First-principles data

compound	method	remark	result
splitting of chemisorbed SiBr2Cl into adsorbed SiBrCl and a bromine adatom on Si-terminated C54-type TiSi2(111)	optB88-vdW//rev-vdW-DF2	the same calculation in rev-vdW-DF2 missed its lab check	forward activation barrier from the adsorbed reactant 0.13 eV
the gas-phase dissociative ionization e⁻ + SiOClBr → SiOCl⁺ + Br + 2 e⁻	B2GP-PLYP-D3(BJ)//ωB97X-D3(BJ)	not checked against measurements	thermochemical threshold at 0 K 12.81 eV